First-principles data

Within PBEsol on r²SCAN geometries, Mo migration by the interstitial mechanism in Ti2N (P42/mnm) (remark: not checked against measurements; a lower, disordered structure isn't counted) is found to have a migration barrier (along [001]) of 0.37 eV, a migration barrier (in all three dimensions) of 0.52 eV and a solution energy at the highest saddle (against bulk Mo) of 6.24 eV.

Within HSE06 on r²SCAN geometries, Ru migration by the vacancy mechanism in TiN (Fm-3m) (on Ti's site, paired with a vacancy of Ti) (remark: not checked against measurements; a hybrid on so coarse a k-mesh is unreliable in a metal; activation energies built on it missed their lab check) is found to have a migration barrier (in all three dimensions) of 3.67 eV.

Within r²SCAN, surface V_Al on NiAl(110) (CsCl prototype, Al/Ni termination) (ideal cut) (remark: this method missed its lab check on pure metals' adatoms) is found to have a migration barrier (along [001]) of 1.21 eV, an activation energy of diffusion, formation plus migration (along [001], stoichiometric crystal at 300 °C) of 2.87 eV, a migration barrier (across [001]) of 1.88 eV and an activation energy of diffusion, formation plus migration (across [001], stoichiometric crystal at 300 °C) of 3.55 eV.

Within HSE06, Ag migration by the interstitial mechanism in HfO2 (Pca21) (path: the lowest for long-range travel along one line, charge 0) (remark: not checked against measurements) is found to have a migration barrier of 1.11 eV.

Vacancy-mediated Mn diffusion in tetragonal copper dialuminide (CuAl2) (I4/mcm) (on Al's site, paired with a vacancy of Al) was studied in r²SCAN (remark: not checked against measurements; an upper bound; activation energies built on it missed their lab check), where its migration barrier (within the (110) plane) equals 0.89 eV, its upper bound on the migration barrier (in all three dimensions) equals 1.56 eV and its top of the highest hop in which the guest moves (above the lowest guest-vacancy pair) equals 0.82 eV.

P_i diffusion in 4H-silicon carbide (path: the lowest for long-range travel within one plane, charge -1) was studied in r²SCAN (remark: not checked against measurements), where its migration barrier equals 1.27 eV.

Within r²SCAN, vacancy-mediated Ti diffusion in trigonal ditungsten carbide (W2C) (P-31m) (on W's site, paired with a vacancy of W) (remark: not checked against measurements; activation energies built on it missed their lab check) is found to have a migration barrier (along [001]) of 3.06 eV, a upper bound on the migration barrier (in all three dimensions) of 3.17 eV and a top of the highest hop in which the guest moves (above the lowest guest-vacancy pair) of 2.10 eV.

Within PBEsol, a vacant Mo site (Va_Mo) in tetragonal pentamolybdenum trisilicide (Mo5Si3) (I4/mcm) (remark: the same calculation in r2SCAN missed its lab check on diffusion in compounds) is found to have a migration barrier (along c) of 2.05 eV and an activation energy of diffusion, formation plus migration (along c, stoichiometric crystal at 300 °C) of 3.21 eV.

diffusion of the pair of substitutional S and a vacancy on Si sites along the (114)[1-10] symmetric tilt grain boundary in C11b WSi2 was studied in r²SCAN (remark: not checked against measurements), where its migration barrier (along [1-10]) equals 1.93 eV, its migration barrier (along [22-1]) equals 3.56 eV, its migration barrier in the easiest direction minus the bulk's equals 0.65 eV and its migration barrier in the easiest direction minus the bulk's, plus the segregation energy equals -2.08 eV.

Within PBEsol on r²SCAN geometries, Au_i diffusion in orthorhombic titanium disilicide (TiSi2) (Fddd) (axes a < b < c) (remark: not checked against measurements) is found to have a migration barrier (along [110]) of 0.87 eV, a migration barrier (in all three dimensions) of 0.96 eV and a solution energy at the highest saddle (against bulk Au) of 4.28 eV.

Na_i diffusion in monoclinic zirconium dioxide (P21/c) (path: the lowest for long-range travel within one plane, charge +1) was studied in PBEsol (remark: not checked against measurements), where its migration barrier equals 2.32 eV.

Vacancy-assisted diffusion of substitutional Zr on Al sites in aluminum nitride (AlN) (path: the lowest for long-range travel, charge -2) was studied in PBEsol (remark: not checked against measurements), where its migration barrier equals 2.81 eV.

Within PBEsol, vacancy-assisted diffusion of substitutional Au on Mo sites in molybdenum (Mo) (path: the lowest for long-range travel) is found to have a migration barrier of 1.39 eV.

Within r²SCAN, diffusion of the Ru vacancy along the Σ9 (221)[1-10] symmetric tilt grain boundary in CsCl-type RuAl (remark: not checked against measurements) is found to have a migration barrier (along [1-10]) of 1.61 eV, a migration barrier (along [11-4]) of 2.62 eV, a migration barrier in the easiest direction minus the bulk's of -0.49 eV and a migration barrier in the easiest direction minus the bulk's, plus the segregation energy of -1.25 eV.

Within HSE06, diffusion of the Al interstitial or interstitialcy along the Σ7 (321)[-111] symmetric tilt grain boundary in diamond-cubic Si (charge +1) (remark: not checked against measurements; no finite-size charge correction) is found to have a migration barrier (along [-111]) of 0.86 eV and a migration barrier (along [1-45]) of 0.86 eV.

Within RPBE, vacancy-assisted diffusion of substitutional Pt on Rh sites in rhodium metal (Rh) (path: the lowest for long-range travel) is found to have a migration barrier of 1.75 eV.

A vacant Si site (Va_Si) in orthorhombic calcium monosilicide (CaSi) (Cmcm) was studied in RPBE (remark: the same calculation in r2SCAN missed its lab check on diffusion in compounds; a lower path may exist), where its migration barrier (along a) equals 3.19 eV, its activation energy of diffusion, formation plus migration (along a, stoichiometric crystal at 300 °C) equals 4.42 eV, its migration barrier (along b) equals 3.19 eV and its activation energy of diffusion, formation plus migration (along b, stoichiometric crystal at 300 °C) equals 4.42 eV.

Pt migration by the vacancy mechanism in TaC (Fm-3m) (on C's site, paired with a vacancy of C) was studied in RPBE on r²SCAN geometries (remark: not checked against measurements; activation energies built on it missed their lab check), where its migration barrier (in all three dimensions) equals 3.15 eV and its top of the highest hop in which the guest moves (above the lowest guest-vacancy pair) equals 2.64 eV.

Within r²SCAN, Si vacancy in Pd2Si (P-62m) (remark: this method missed its lab check on diffusion in compounds; the crystal distorts easily, so it may depend on the cell) is found to have a migration barrier (along c) of 0.01 eV and an activation energy of diffusion, formation plus migration (along c, stoichiometric crystal at 300 °C) of 1.47 eV.

Within r²SCAN, the W adatom on bcc W(321) (ideal cut) (remark: this method missed its lab check; a lower path may exist) is found to have a migration barrier (across [-111]) of 2.34 eV and an activation energy of diffusion, formation plus migration (across [-111]) of 3.14 eV.

P migration by the interstitial mechanism in rutile GeO2 (P42/mnm) (path: the lowest for long-range travel, charge +3) was studied in HSE06 (remark: not checked against measurements), where its migration barrier equals 2.92 eV, its migration volume (positive if pressure raises the barrier) equals -0.9 Å³, its slope of the migration barrier with tensile biaxial strain in the (001) plane equals 61 meV/%, its slope of the migration barrier with tensile strain under uniaxial stress along [100] (minimum over orientations) equals -36 meV/% and its slope of the migration barrier with tensile strain under uniaxial stress along [100] (maximum over orientations) equals 70 meV/%.

Within r²SCAN, vacancy-mediated Ag diffusion in hexagonal tantalum disilicide (TaSi2) (P6222) (on Si's site, paired with a vacancy of Si) (remark: not checked against measurements; activation energies built on it missed their lab check) is found to have a migration barrier (along [001]) of 1.01 eV, a upper bound on the migration barrier (in all three dimensions) of 1.17 eV and a top of the highest hop in which the guest moves (above the lowest guest-vacancy pair) of 0.68 eV.

Within r²SCAN, diffusion of the Mo self-interstitial along the (211) twin boundary in C11b MoSi2 (remark: not checked against measurements; the defect's lowest form includes an antisite, and might come apart; may depend on the cell's width) is found to have a migration barrier (along [1-20]) of 2.38 eV, a migration barrier (along [21-5]) of 2.38 eV, a migration barrier in the easiest direction minus the bulk's of 1.00 eV and a migration barrier in the easiest direction minus the bulk's, plus the segregation energy of -4.20 eV.

Within RPBE on r²SCAN geometries, Sn migration by the vacancy mechanism in Ta2N (P-31m) (on Ta's site, paired with a vacancy of Ta) (remark: not checked against measurements; activation energies built on it missed their lab check) is found to have a migration barrier (within the (001) plane) of 3.97 eV, a upper bound on the migration barrier (in all three dimensions) of 4.38 eV and a top of the highest hop in which the guest moves (above the lowest guest-vacancy pair) of 1.07 eV.

C migration by the vacancy mechanism in bixbyite In2O3 (Ia-3) (path: the lowest for long-range travel, on O's site, paired with a vacancy of O, charge 0) was studied in PBEsol (remark: depends on the cell's size; not checked against measurements), where its migration barrier equals 1.86 eV.

Cu adatom on CuAl(20-1) (C2/m, Al/Cu-terminated) (ideal cut, cell with β = 125°) was studied in r²SCAN (remark: this method missed its lab check on pure metals' adatoms; a lower path may exist; a lower form of the defect may exist; another, rearranged cut of this plane is lower; this ideal face wouldn't be stable in equilibrium), where its migration barrier (across [0-10]) equals 1.51 eV and its activation energy of diffusion, formation plus migration (across [0-10], stoichiometric crystal at 300 °C) equals 1.70 eV.

Within PBEsol, the Ni adatom on Al/Ni-terminated D513 Ni2Al3(11-20) (ideal cut) (remark: the same calculation in r2SCAN missed its lab check on pure metals' adatoms; this ideal face wouldn't be stable in equilibrium) is found to have a migration barrier (along [001]) of 2.48 eV, an activation energy of diffusion, formation plus migration (along [001], stoichiometric crystal at 300 °C) of 2.80 eV, a migration barrier counted from the lowest metastable state on its path (along [001]) of 0.12 eV, a migration barrier (across [001]) of 2.68 eV and an activation energy of diffusion, formation plus migration (across [001], stoichiometric crystal at 300 °C) of 3.00 eV.

Mo migration by the vacancy mechanism in Nb (Im-3m) (path: the lowest for long-range travel, on Nb's site, paired with a vacancy of Nb) was studied in r²SCAN (remark: an unconfirmed saddle), where its migration barrier equals 1.18 eV.

Within PBEsol, an aluminum adatom on the (210) face of fcc aluminum (in a larger cell of 180 sites, ideal cut) (remark: the same calculation in r2SCAN missed its lab check; this ideal face wouldn't be stable in equilibrium) is found to have a migration barrier (along [001]) of 0.60 eV and a migration barrier (across [001]) of 0.76 eV.

Within r²SCAN, diffusion of the Si vacancy along the coincidence interface of Pnma NiSi(010) with Ta-terminated WC-type TaN(0001) (matched at 5:19 surface cells, rotated by 7.4°, TaN strained by 3.5% and -3%) (remark: this method missed its lab check; an idealized interface) is found to have a migration barrier (along [100]) of 1.37 eV, a migration barrier (along [00-1]) of 1.37 eV, a migration barrier in the easiest direction minus the bulk's of 0.41 eV and a migration barrier in the easiest direction minus the bulk's, plus the segregation energy of -0.55 eV.

Vacancy-mediated Cu diffusion in cubic hafnium carbide (HfC) (Fm-3m) (on Hf's site, paired with a vacancy of Hf) was studied in optB86b-vdW on r²SCAN geometries (remark: not checked against measurements; a lower path may be missing; activation energies built on it missed their lab check), where its migration barrier (in all three dimensions) equals 5.01 eV and its top of the highest hop in which the guest moves (above the lowest guest-vacancy pair) equals 4.04 eV.

Within optB86b-vdW on r²SCAN geometries, vacancy-mediated Mo diffusion in cubic scandium trialuminide (Al3Sc) (Pm-3m) (on Al's site, paired with a vacancy of Al) (remark: not checked against measurements; activation energies built on it missed their lab check) is found to have a migration barrier (in all three dimensions) of 1.89 eV and a top of the highest hop in which the guest moves (above the lowest guest-vacancy pair) of 1.89 eV.